DFT results

We ran DFT-r2SCAN on La2V2N5 in P1 and found that its mean Bader charge (La) is 1.95 e, its mean Bader charge (V) is 1.87 e and its mean Bader charge (N) is -1.53 e.
When AgNbS2 in P63/mmc is calculated with DFT-r2SCAN, the mean Bader charge (Ag) is 0.32 e, the mean Bader charge (Nb) is 1.54 e and the mean Bader charge (S) is -0.93 e.
We ran DFT-r2SCAN on Ag3PO4 in Pmn21, orthorhombic and found that its mean Bader charge (Ag) is 0.67 e, its mean Bader charge (P) is 3.85 e and its mean Bader charge (O) is -1.46 e.
We ran DFT-r2SCAN on Y2AuZn3Ga4 in P-4m2, tetragonal and found that its mean Bader charge (Y) is 1.68 e, its mean Bader charge (Au) is -1.16 e, its mean Bader charge (Zn) is -0.32 e and its mean Bader charge (Ga) is -0.31 e.
We ran DFT-r2SCAN on Y2PdAg in P4/mmm, tetragonal and found that its mean Bader charge (Y) is 1.62 e, its mean Bader charge (Pd) is -1.79 e and its mean Bader charge (Ag) is -1.46 e.
We ran DFT-r2SCAN on Y4AlGe4 in C2/m, monoclinic and found that its mean Bader charge (Y) is 1.54 e, its mean Bader charge (Al) is 0.46 e and its mean Bader charge (Ge) is -1.66 e.
We ran DFT-r2SCAN on Mg3Ga in I4/mmm and found that its mean Bader charge (Mg) is 1.10 e and its mean Bader charge (Ga) is -3.30 e.
We ran r2SCAN+rVV10 on K6AuI5 in C2/m and found that its mean Bader charge (K) is 0.82 e, its mean Bader charge (Au) is -0.82 e and its mean Bader charge (I) is -0.82 e.
When ThGe2 in Cmcm, orthorhombic is calculated with DFT-r2SCAN, the mean Bader charge (Th) is 1.67 e and the mean Bader charge (Ge) is -0.84 e.
We ran DFT-r2SCAN on beta-Li2Te2O5 and found that its mean Bader charge (Li) is 0.90 e, its mean Bader charge (Te) is 2.36 e and its mean Bader charge (O) is -1.30 e.
When MnCuAu6 in C2/m, monoclinic is calculated with DFT-r2SCAN, the mean Bader charge (Mn) is 1.09 e, the mean Bader charge (Cu) is 0.41 e and the mean Bader charge (Au) is -0.25 e.
We ran DFT-r2SCAN on Sr2Zn2O2SeS in P3m1 and found that its mean Bader charge (Sr) is 1.57 e, its mean Bader charge (Zn) is 0.98 e, its mean Bader charge (O) is -1.42 e, its mean Bader charge (Se) is -1.08 e and its mean Bader charge (S) is -1.18 e.
When TiW3 in Fm-3m, cubic is calculated with DFT-r2SCAN, the mean Bader charge (Ti) is 1.23 e and the mean Bader charge (W) is -0.41 e.
We ran r2SCAN+rVV10 on CdB12H12 in Cc, monoclinic and found that its mean Bader charge (Cd) is 1.23 e, its mean Bader charge (B) is 0.51 e and its mean Bader charge (H) is -0.61 e.
When Bi4V2O11 in C2, monoclinic is calculated with DFT-r2SCAN, the mean Bader charge (Bi) is 2.00 e, the mean Bader charge (V) is 2.28 e and the mean Bader charge (O) is -1.14 e.
We ran DFT-r2SCAN on TbIr2Si2 in I4/mmm, tetragonal and found that its mean Bader charge (Tb) is 1.69 e, its mean Bader charge (Ir) is -1.61 e and its mean Bader charge (Si) is 0.77 e.
When CuInSnSe4 in I-4 is calculated with r2SCAN+rVV10, the mean Bader charge (Cu) is 0.41 e, the mean Bader charge (In) is 1.10 e, the mean Bader charge (Sn) is 1.23 e and the mean Bader charge (Se) is -0.68 e.
We ran DFT-r2SCAN on Mg3Pd2Sn2 in C2/m, monoclinic and found that its mean Bader charge (Mg) is 1.54 e, its mean Bader charge (Pd) is -1.84 e and its mean Bader charge (Sn) is -0.46 e.
When KScMo2O8 in P-3m1, trigonal is calculated with DFT-r2SCAN, the mean Bader charge (K) is 0.89 e, the mean Bader charge (Sc) is 2.20 e, the mean Bader charge (Mo) is 2.74 e and the mean Bader charge (O) is -1.07 e.
When Rb2SrMnBr6 in Fm-3m, cubic is calculated with r2SCAN+U+rVV10, the mean Bader charge (Rb) is 0.89 e, the mean Bader charge (Sr) is 1.56 e, the mean Bader charge (Mn) is 1.38 e and the mean Bader charge (Br) is -0.79 e.
We ran DFT-r2SCAN on Zr2Mn5AlB2 in P4/mbm, tetragonal and found that its mean Bader charge (Zr) is 1.44 e, its mean Bader charge (Mn) is -0.18 e, its mean Bader charge (Al) is 0.41 e and its mean Bader charge (B) is -1.20 e.
We ran DFT-r2SCAN on Zr9Zn4O3 in P63/mmc and found that its mean Bader charge (Zr) is 0.84 e, its mean Bader charge (Zn) is -0.78 e and its mean Bader charge (O) is -1.49 e.
When LiYbAlCl6 in P-31c, trigonal is calculated with DFT-r2SCAN, the mean Bader charge (Li) is 0.91 e, the mean Bader charge (Yb) is 1.64 e, the mean Bader charge (Al) is 2.47 e and the mean Bader charge (Cl) is -0.84 e.
When Sc2WB6 in P6/mmm, hexagonal is calculated with DFT-r2SCAN, the mean Bader charge (Sc) is 1.55 e, the mean Bader charge (W) is 1.09 e and the mean Bader charge (B) is -0.70 e.